Calculated properties

compound & space group & system & method & remark & a_iso(²⁷Al) [MHz] & ²⁷Al dipolar hyperfine coupling b (A∥ = a_iso + 2b) [MHz] \\
\hline
alpha-Al2O3 & R-3c & C on Al's site next to Zn on Al's site, charge +2, spin 1, about C1 symmetry, nucleus: Al with 6 O at 1.79 to 2.00 Å, 3.32 Å from the atom with the most spin & r2SCAN on HSE06 geometries & the isotropic part lacks core polarization & -13.0 & 0.49 \\
AlN & - & C_N-Ti_Al associate, charge -1, spin 1/2, about Cs symmetry, nucleus: Al with 4 N at 1.85 to 1.90 Å, 3.14 Å from the atom with the most spin, mean of 2 alike & PBEsol on HSE06 geometries & the isotropic part lacks core polarization & 9.57 & 0.80 \\